Computed values

| Formula | Space group | Theory | Result |
|---|---|---|---|
| trigonal ordered Ge0.75Si0.25O2 | P3221 | DFT (r2SCAN) | mean αL (100 K) 3.4 10⁻⁶/K; mean αL (200 K) 6.1 10⁻⁶/K; mean αL (300 K) 7.7 10⁻⁶/K; mean αL (400 K) 8.6 10⁻⁶/K; mean αL (500 K) 9.1 10⁻⁶/K; mean αL (700 K) 9.6 10⁻⁶/K |
| monoclinic ordered Mg0.125Zn0.875O | Cm | DFT (r2SCAN) | mean αL (1000 K) 6.2 10⁻⁶/K; mean αL (1300 K) 6.3 10⁻⁶/K |
| epsilon-iron monosilicide | - | DFT (r2SCAN) | mean αL (1000 K) 9.4 10⁻⁶/K; mean αL (1300 K) 9.3 10⁻⁶/K |
| anti-CdCl2-type diyttrium carbide | - | r2SCAN+rVV10 | mean αL (100 K) 3.8 10⁻⁶/K; mean αL (200 K) 6.1 10⁻⁶/K; mean αL (300 K) 7.0 10⁻⁶/K; mean αL (400 K) 7.4 10⁻⁶/K; mean αL (500 K) 7.6 10⁻⁶/K; mean αL (700 K) 7.8 10⁻⁶/K |